[hybrid DFT (HSE06)] KBe2NpBr8 (space group R-3, rhombohedral): calculated least direct gap = 3.78 eV
[hybrid DFT (HSE06)] Bi2CoAlO6 (space group R3, rhombohedral): calculated least direct gap = 3.34 eV, calculated band gap with spin-orbit coupling = 3.07 eV
[hybrid DFT (HSE06)] NdY2In3Se6 (space group C2/m, monoclinic) (remark: 4f levels left out): calculated least direct gap = 1.64 eV
[hybrid DFT (HSE06)] CaNi2O4 (space group P-1, triclinic): calculated least direct gap = 2.70 eV
[hybrid DFT (HSE06)] KAsS3 (space group P2_1, monoclinic): calculated least direct gap = 2.71 eV, calculated band gap with spin-orbit coupling = 2.63 eV
[hybrid DFT (HSE06)] PbAc2CoO6 (space group P2_1/c, monoclinic): calculated least direct gap = 2.16 eV, calculated band gap with spin-orbit coupling = 2.17 eV
[hybrid DFT (HSE06)] RbLa9Ir4O24 (space group I4/m, tetragonal): calculated least direct gap = 1.45 eV
[r²SCAN+rVV10] NaTl2YCl6 (space group R-3, rhombohedral): calculated least direct gap = 4.51 eV, calculated band gap with spin-orbit coupling = 4.26 eV
[hybrid DFT (HSE06)] Cs2CoU3O12 (space group R-3m): calculated least direct gap = 2.34 eV, calculated band gap with spin-orbit coupling = 1.94 eV
[r²SCAN+rVV10] NaAgZn2Br6 (space group C2/c): calculated least direct gap = 2.71 eV
[r²SCAN+rVV10] C8H13NO6 (space group P2_1, monoclinic): calculated least direct gap = 3.05 eV
[hybrid DFT (HSE06)] ScMoO4 (space group Pbcn, orthorhombic): calculated least direct gap = 1.53 eV